PBEsol gives lutetium and tantalum co-doped o-HfO2 (Pbcn), dopant contents 12.5% Lu and 12.5% Ta of cation sites (stress-free, one quasi-random Hf24Lu4Ta4O64 cell) (remark: not checked against measurements) an energy relative to the polar orthorhombic Pca2_1 phase of 44.0 meV per formula unit.
r²SCAN predicts that monoclinic (P21/c) ZrO2 with Ba on 9.38% of the cation sites and compensating vacancies on 4.69% of the O sites (stress-free, one quasi-random Zr29Ba3O61 cell) (remark: not checked against measurements; the polar phase is strongly distorted) has an energy relative to the polar orthorhombic Pca2_1 phase of 0.6 meV per formula unit.